Simulation summary

## rhombohedral SbAsTe3 [R3m, no. 160]
rev-vdW-DF2 results
density: 6.33 g/cm^3
decomposition energy (negative if stable): 7 meV/atom

## ZnGa4As4S [R3m], (11-20) surface
RPBE results
remark: relaxed again to a volume 9% larger than its try's
O adsorption energy (RPBE): 0.91 eV

## rhombohedral CaPtF6 [R-3, no. 148]
r2SCAN0 results
calculated energy band gap: 6.32 eV

## tetragonal GeAsTe2 [P4/mmm, no. 123]
r2SCAN+rVV10 results
bulk modulus B_0: 61 GPa

## Sc6CN2 [C2/m], (40-1) surface
r2SCAN meta-GGA results
surface energy: 1.52 J/m²

## hexagonal SrSnO3 [P63/mmc, no. 194]
r2SCAN meta-GGA results
elongation of the Wulff shape: 1.77
flatness of the minimum-surface-energy crystal shape: 1
dominant facet family's share of the equilibrium crystal shape (ECS) area: 59 %
area-averaged γ of the equilibrium crystal shape (ECS): 0.721 J/m²
E_f of a 5 nm nanoparticle: -2.202 eV per atom
degree of sphericity of the equilibrium crystal habit: 0.89

## hexagonal AgCuGa2O4(11-20) surface [P-6m2, no. 187]
RPBE results
remark: on (11−20), next to Ag
dissociative adsorption barrier of gas-phase H2 (RPBE): 0.562 eV
transition-state energy E_TS for dissociative adsorption of H2 with the RPBE functional: 0.56 eV

## trigonal Pb2GeTeSe2 [P3m1, no. 156]
a search for surface states (r2SCAN+rVV10) results
remark: may differ on a face or cut of like energy
calculated intrusion of empty surface bands into the bulk gap: 0.00 eV
calculated extent of occupied surface states into the band gap: 0.01 eV
calculated combined extension of occupied and unoccupied surface states into the gap: 0.01 eV

## tetragonal YNi4Sb2 [P42/mnm, no. 136]
r2SCAN meta-GGA results
mean atomic volume: 16.1 Å³ per atom

## La5Sb3 [P63/mcm]
r2SCAN meta-GGA results
mean atomic volume: 33.2 Å³ per atom

## monoclinic Tl2Pb2Se3 [C2/m, no. 12]
r2SCAN+rVV10 results
bulk modulus B_0: 27 GPa

## In2SbP [I-42d]
r2SCAN meta-GGA results
bulk modulus B_0: 54 GPa